First-principles data

PET-OMat-S (machine-learned potential) predicts that a (10-10)-oriented surface of SnPb₂S₂Te (P-3m1, No. 164) (3.7 Å thick film) (remark: doubtful: the cell's symmetry or starting geometry may have kept it from a lower structure) has a γ_surf of 0.4 J/m2.

PET-OMat-S (machine-learned potential) gives the (001) surface of NbGa (I41/amd) (4.9 Å film) a γ_surf of 1.5 J/m2.

DFT-r2SCAN gives a (010)-oriented surface of Ba₂GeO₂S₂ (P2₁/m, No. 11) (15.3 Å thick film) a γ_surf of 0.5 J/m2.

DFT-r2SCAN predicts that a (101)-oriented surface of intermetallic MoRh₃Zn₂ (P4/mmm, No. 123) (5.4 Å thick film) has a γ_surf of 2.2 J/m2.

r2SCAN+SOC gives a (110)-oriented surface of intermetallic Ti₃AuAl₂ (P4/mmm, No. 123) (4.0 Å thick film) a γ_surf of 1.8 J/m2.

DFT-PBEsol gives the (001) surface of AuIn3 (Pmmn) (18.1 Å film) a γ_surf of 0.5 J/m2.

vdW-DF-cx gives a (11-20)-oriented surface of PdCoGe₂Si₂ (R3m, No. 160) (4.0 Å thick film) (remark: doubtful: it includes the strain energy of another functional's geometry) a γ_surf of 1.3 J/m2.

PET-OMat-S (machine-learned potential) gives a (100)-oriented surface of intermetallic InSnBi (I4mm, No. 107) (7.2 Å thick film) a γ_surf of 0.2 J/m2.

WC gives a (110)-oriented surface of Sn₂Ca₂AsP (P4mm, No. 99) (5.9 Å thick film) (remark: doubtful: it includes the strain energy of another functional's geometry) a γ_surf of 0.5 J/m2.

r2SCAN+D3(BJ)-ATM predicts that a (110)-oriented surface of intermetallic Mg₂NbPd₃ (P4/mmm, No. 123) (4.1 Å thick film) has a γ_surf of 1.8 J/m2.

DFT-r2SCAN predicts that a (010)-oriented surface of intermetallic Rh₆CuAl₅ (Cmmm, No. 65) (18.8 Å thick film) has a γ_surf of 2.3 J/m2.

DFT-r2SCAN predicts that a (10-10)-oriented surface of intermetallic Pd₂InGa (P6₃/mmc, No. 194) (10.8 Å thick film) has a γ_surf of 1.6 J/m2.

EAM (force field) predicts that a (100)-oriented surface of intermetallic Cu₃Al₅ (C2/m, No. 12) (13.9 Å thick film) has a γ_surf of 1.2 J/m2.

rev-vdW-DF2 predicts that a (110)-oriented surface of intermetallic TiTaMo₂ (Cmcm, No. 63) (10.3 Å thick film) (remark: doubtful: it includes the strain energy of another functional's geometry) has a γ_surf of 3.0 J/m2.

MS0 gives a (110)-oriented surface of tantalum tungsten carbide Ta₄WC₅ (I4/mmm, No. 139) (8.8 Å thick film) (remark: doubtful: it includes the strain energy of another functional's geometry) a γ_surf of 1.4 J/m2.

PET-OMat-S (machine-learned potential) predicts that the (110) surface of Cs2Pd3S4 (Fmmm) (5.4 Å film) has a γ_surf of 0.6 J/m2.